crystal; symmetry; theory; result
Fm-3m SrF2(110) on P42/mnm SnO2(110), fit 2; -; r2SCAN+rVV10 with HSE06 band edges; "valence-band offset (film minus the substrate) -1.95 eV; conduction-band offset (film minus the substrate) 4.27 eV"
Y₆CaTe₈; Fm-3m; r2SCAN+rVV10; "elastic shear modulus 33 GPa; elastic modulus (E) 84 GPa"